First-principles data

At the r2SCAN level, the (10-10) surface of C36 MgNi2 (P63/mmc) shows a work function of 4.10 eV.

At the r2SCAN level, Y2Zn3Si (Pmc2_1) shows an average volume per atom of 19.5 Å³ per atom.

According to r2SCAN, a neutral vacancy on the calcium sublattice in Ca3Pd4Si4 (Immm) (Ca-rich conditions) has a ΔEf of 3.53 eV.

At the r2SCAN level, ZrCoNi(011) surface (Imma) shows an E_surf of 2.23 J/m2.

At the RPBE level, Cu2ZrTe3(20-1) surface (C2/m) (slab: large) shows a RPBE-calculated adsorption energy E_ads for OH of -0.34 eV.

At the HSE06 level, Mg2CdSeS2 (Cmc2_1) shows a computed minimum vertical gap between the valence and conduction bands of 3.38 eV, a computed fundamental gap including spin–orbit effects of 3.31 eV, a density ρ of 3.41 g/cm3 and a formation energy with respect to competing phases of 36 meV atom⁻¹.

At the r2SCAN+rVV10 level, orthorhombic black P shows a magnetic moment of 0.00 Bohr magnetons per atom.

According to RPBE, Mg5Pd2(0001) surface (P6_3/mmc) has a ΔE_Cl (RPBE) of -2.076 eV.

At the r2SCAN level, VGe (P2_13) shows a density ρ of 7.23 g/cm3, a formation energy with respect to competing phases of 75 meV atom⁻¹, an E_coh per atom of 4.54 eV per atom and a density of states at the Fermi energy of 0.46 per eV per atom.

According to r2SCAN, NaCl-type YC (without spin polarization) has a density ρ of 5.09 g/cm3, an E_coh per atom of 5.95 eV per atom and a density of states at the Fermi energy of 0.793 per eV per atom.

According to r2SCAN, Ti3Nb3Sn2 (R32) (remark: the magnetic order is undecided) has a largest local moment of 0.35 μB, a magnetization of 0.14 T, a Fermi-level spin polarization magnitude of 9 % and an energy of the lowest non-ferromagnetic order relative to the ferromagnetic state of 5 meV per magnetic atom.

According to r2SCAN, β-NbPt3 has an incompressibility of 272 GPa.

According to RPBE, AgCdSb (F-43m) has a ΔE_H (RPBE) of 0.39 eV, a RPBE-calculated adsorption energy E_ads for OOH of 3.542 eV and a H adsorption energy minus OOH adsorption energy (RPBE) of -3.16 eV.

According to r2SCAN, Na2CN2(010) surface (C2/m) has an ionization potential (IP) of 4.57 eV.

According to r2SCAN+rVV10, the (001) surface of YTiSi (P4/nmm) has a work function of 3.00 eV.

According to the study of adsorption in HSE06 (starting from r2SCAN's structures), BaTbAgTe3(010) surface (Cmcm) (slab: large) has a CO adsorption energy (HSE06) of -0.24 eV.

At the r2SCAN+U level, KFeF4 (Cmcm) shows a density ρ of 3.10 g/cm3 and a formation energy with respect to competing phases of -13 meV atom⁻¹.

According to r2SCAN, Ca3Pt4ZnAl6 (Immm) has a density ρ of 7.01 g/cm3, a formation energy with respect to competing phases of 40 meV atom⁻¹, an E_coh per atom of 4.62 eV per atom and a density of states at the Fermi energy of 0.44 per eV per atom.

According to r2SCAN+rVV10, LaGeSe3 (P2_1/c) has a rigidity modulus of 22 GPa and a modulus of elasticity of 57 GPa.

At the r2SCAN+rVV10 level, pyrochlore Lu2Ti2O7 shows an average volume per atom of 11.3 Å³ per atom.

According to r2SCAN, Ti6SnBi (Pm-3) has a density ρ of 6.89 g/cm3, a formation energy with respect to competing phases of 2 meV atom⁻¹, an E_coh per atom of 4.47 eV per atom and a density of states at the Fermi energy of 0.97 per eV per atom.

According to the study of a defect (r2SCAN+rVV10, against HSE06's band edges), germanium-site chromium in MgGeSb2 (I-42d) has a formation energy of the defect with the Fermi level at mid-gap, under growth conditions that favour it of 1.33 eV.

At the r2SCAN level, RuPt8Ga7Sn8 (F-43m) shows an average volume per atom of 19.8 Å³ per atom.

According to r2SCAN, LiCu2O2 (Pnma) has a density ρ of 5.51 g/cm3, a formation energy with respect to competing phases of -15 meV atom⁻¹ and an E_coh per atom of 4.11 eV per atom.

According to r2SCAN, a neutral vacancy on the nitrogen sublattice in Mn2FeZnN (P4/mmm) (N-rich conditions) has a ΔEf of 1.69 eV.

At the r2SCAN level, Nb4NiB (P4/mcc) shows a formation energy per atom of -0.33 eV per atom.

At the the Bethe-Salpeter equation (on r2SCAN's bands) level, CaNb2O6 (Pbcn) shows a BSE binding energy of the lowest singlet exciton of 1.199 eV, an E(first non-dark singlet) − E(S1) of 0.000 meV and an exciton singlet–triplet splitting of 175.8 meV.

According to r2SCAN, BaGe2 (Pnma) has a density ρ of 5.10 g/cm3, a formation energy with respect to competing phases of -60 meV atom⁻¹ and an E_coh per atom of 3.90 eV per atom. Experiment gives it a density of 5.14 g/cm³ (orthorhombic BaSi2 type).

At the r2SCAN level, V5Al2 (C2/m) shows an average volume per atom of 14.1 Å³ per atom.

At the the study of adsorption in HSE06 (starting from r2SCAN's structures) level, ordered Hf0.25Zr0.75(0001) surface (P6_3/mmc) shows a H adsorption energy (HSE06) of -1.27 eV, an OH adsorption energy (HSE06) of -2.716 eV and a ΔE_ads(H) − ΔE_ads(OH) (HSE06) of 1.44 eV.

At the r2SCAN level, Ta24W7Fe (Fmmm) shows an average volume per atom of 17.3 Å³ per atom.

According to HSE06, CaLa2Mn6Rh7O24 (R-3) has a density ρ of 6.77 g/cm3 and a formation energy with respect to competing phases of 59 meV atom⁻¹.